cubic Hf4N [No. 221], (110) surface, top layer Hf2N, then 2 Hf and, on the other side, top layer 2 Hf, then Hf2N by r2SCAN → mean surface excess energy per unit area 2.42 J/m2, average of the principal surface stresses (mean of both faces, tension positive) 1.6 N/m
orthorhombic SrZn2 [No. 74], (110) surface, top layer a half-occupied layer of Sr, then Zn by r2SCAN → mean surface excess energy per unit area 0.87 J/m2, average of the principal surface stresses (mean of both faces, tension positive) 0.3 N/m